DFT results

Sn₃Rh₂IrSc₃ (P6̄2m) by LDA → density of states within about 0.2 eV of the Fermi level 0.660 states/eV per atom
Zn₅AuNi₆ (001) surface (P2/m), 6.2 Å film by vdW-DF-cx → density of states within about 0.2 eV of the Fermi level 0.815 states/eV per atom
Bi₂NiO₆ (001) surface (P4₂/mnm), 9.8 Å film by LDA → density of states within about 0.2 eV of the Fermi level 0.523 states/eV per atom, spin polarisation near the Fermi level -35.96 %, largest spin moment on one atom 0.163 μB
YGeBi (001) surface (Cmcm), 8.3 Å film by vdW-DF-cx → density of states within about 0.2 eV of the Fermi level 0.480 states/eV per atom
IrNb₈ (110) surface (I4/mmm), 13.7 Å film by HSE12s → density of states within about 0.2 eV of the Fermi level 0.763 states/eV per atom
PdPt2NiGe2 (P3m1) by HSE06 → density of states within about 0.2 eV of the Fermi level 0.266 states/eV per atom
Mo₃TaCN (100) surface (Imm2), 6.4 Å film by r2SCAN → density of states within about 0.2 eV of the Fermi level 0.597 states/eV per atom
TiSc₄Sb₅, (001)-oriented slab, about 14 Å thick ({100} on the underlying cubic axes), with Zr for the outermost Sc by r2SCAN → density of states within about 0.2 eV of the Fermi level 0.647 states/eV per atom
Al₂CuTi₃ (001) surface (P2/m), 20.5 Å film by r²SCAN+D3(BJ)-ATM → density of states within about 0.2 eV of the Fermi level 1.024 states/eV per atom
Ni₅Fe₄Mn (P4/m) by r2SCAN → density of states within about 0.2 eV of the Fermi level 0.601 states/eV per atom, spin polarisation near the Fermi level -47.01 %, largest spin moment on one atom 3.631 μB
Mo₆W₃Nb (100) surface (P2₁/m), 14.9 Å film by HSE06 → density of states within about 0.2 eV of the Fermi level 0.520 states/eV per atom
Al₃CuAu₂Hf₃ (101̄0) surface (P6̄2m), 11.6 Å film by PBEsol → density of states within about 0.2 eV of the Fermi level 0.649 states/eV per atom